Crystal & Symmetry & Functional & Calculated band gap [eV] \\
\hline
cadmium zinc sulfide CdZnS2 & R3m, rhombohedral & PBEsol & 1.25 \\
GeO4Si & C2/m, monoclinic & HSE06@PBE & 5.69 \\